Calculated properties

hexagonal La₂Pd₂GeAs in No. 187, under an applied pressure of 2 GPa by DFT (PBEsol) (remark: without LO-TO splitting) -> highest phonon wavenumber at q = 0 (without LO–TO splitting) 222 cm^-1
tetragonal CsKS in No. 131 by M08-SO -> theoretical Eg 3.65 eV